Calculated properties

cubic Ca1 Cu1 Ga1 Y1 (space group F-43m, No. 216) | r²SCAN | electronic DOS in a window of about ±0.2 eV centered on the Fermi energy: 0.523 states/eV per atom | mean magnitude of the group velocity on the Fermi surface: 5.339 10⁵ m/s | unscreened plasma energy averaged over polarisation directions: 4.718 eV | ρ0λ averaged over transport directions: 12.96 10⁻¹⁶ Ω m²
L12 Ni3Ge (space group Pm-3m, No. 221), -4.5% biaxial strain in the (111) plane, other dimensions held | GGA-PBEsol | min. optical phonon freq. at Γ (imag. as negative): 191.9 cm⁻¹
Zn2CdAl3Bi3Te3 (space group Cm) | r²SCAN | average distance between Cd and its 4 nearest neighbours: 2.860 Å | average distance between Zn and its 4 nearest neighbours: 2.695 Å
tetragonal Pd6 Sb1 Y1 (space group P4/mmm, No. 123) | r²SCAN | electronic DOS in a window of about ±0.2 eV centered on the Fermi energy: 0.427 states/eV per atom